First-principles data

AgAu3Pd3 (space group P6_3/m)
functional: PET-OMat-S (machine-learned potential)
elastic modulus C44: 27.22 GPa
VRH Poisson's ratio: 0.382
longitudinal sound speed in the polycrystalline material: 3.596 km s⁻¹
transverse wave speed cT in a polycrystalline solid: 1.574 km s⁻¹
Debye temperature ΘD from the average sound velocity: 206.6 K